Computed values

Hf6TiC7 (R-3m, #166), neutral hydrogen in an interstitial position (H_i), 42-atom cell, chemical potentials of the pure elements by r2SCAN -> energy of formation 0.52 eV
W3Rh5 (Amm2), neutral W vacancy (site 3 of 3), 32-atom cell, Rh-rich by mBEEF (remark: doubtful: it includes the strain energy of another functional's geometry) -> energy of formation 1.78 eV
MgPd14In (P4/mmm, #123), neutral hydrogen in an interstitial position (H_i), 32-atom cell, chemical potentials of the pure elements by PBEsol -> energy of formation -0.38 eV
SrBeAsH (P4/nmm, #129), neutral hydrogen vacancy defect (VH), 32-atom cell, chemical potentials of the pure elements by MACE-MPA-0 (machine-learned potential) -> energy of formation 0.94 eV
BaUSi2O8 (Cmcm), neutral H interstitial, 24-atom cell, from the pure elements by r2SCAN (remark: doubtful: it includes the strain energy of another functional's geometry) -> energy of formation 2.47 eV
Si6CGe5 (P1, #1), neutral silicon vacancy defect (VSi) (site 2 of 3), 36-atom cell, chemical potentials of the pure elements by PBEsol -> energy of formation 2.44 eV
PtNi6Ge (P-6m2, #187), neutral nitrogen in an interstitial position (N_i), 24-atom cell, chemical potentials of the pure elements by PET-OMat-S (machine-learned potential) -> energy of formation 0.30 eV
Zn6S2Se3Te (P-4m2, #115), neutral selenium vacancy defect (VSe) (site 2 of 2), 24-atom cell, chemical potentials of the pure elements by AM05 (remark: doubtful: it includes the strain energy of another functional's geometry) -> energy of formation 3.56 eV
beta-LiSn, neutral tin vacancy defect (VSn) (site 2 of 2), in the lithium-rich limit, using a cell of 24 atoms by LDA (remark: doubtful: it includes the strain energy of another functional's geometry) -> energy of formation 0.33 eV
Y3AuAl3Si2 (P31m, #157), neutral gold-on-yttrium antisite (AuY), 54-atom cell, chemical potentials of the pure elements by TM (remark: doubtful: it includes the strain energy of another functional's geometry) -> energy of formation 2.37 eV
GeSi5 (P-6m2), neutral Si vacancy (site 2 of 5), 48-atom cell, Ge-rich by mBEEF (remark: doubtful: it includes the strain energy of another functional's geometry) -> energy of formation 3.01 eV
Ge3Si (Pmc21), neutral Si-on-Ge antisite (site 3 of 3), 32-atom cell, Ge-rich by HSE06 (remark: doubtful: it includes the strain energy of another functional's geometry) -> energy of formation -0.10 eV